Computed values

(-111)-oriented monoclinic HfO2 after surface hydroxylation (2.3 × 10¹⁴ terminal and 2.3 × 10¹⁴ bridging OH groups/cm²), Hf atom (bonded to O and 11 C, and to O of the surface) of intact adsorbed Hf(MeCp)2Me(OMe), at a coverage of 0.76/nm² | r²SCAN ΔSCF on r²SCAN+rVV10 geometries (remark: its lab check passed, but had no case like this; its calibration, in a metal, may not carry over; less sure for a transition metal in a compound) | Hf 4f7/2 binding energy (referenced to the vacuum level of the adsorbate-free surface, calibrated to one measured line) 21.06 eV